First-principles data

Crystal; Space group; Theory; Remark; Result
MgBaAsCl; P4/nmm; MACE-MPA-0 (machine-learned potential); without LO-TO splitting; highest zone-center phonon frequency 303 cm-1
Zn2PdAl; F-43m; GGA-PBEsol; doubtful: the cell is unstable against strain in DFT; "elastic constant C11 118.9 GPa; elastic constant C12 136.6 GPa; elastic constant C44 75.07 GPa"